Calculated properties

Task: estimate the HSE06 on r2SCAN+rVV10 geometries result for GaN (wurtzite), Sb content 8.33% of cation sites (σ = 0, single SQS configuration, Ga44Sb4N48) (remark: this method missed its lab check).
Answer: calculated band gap (counting any defect levels) 1.50 eV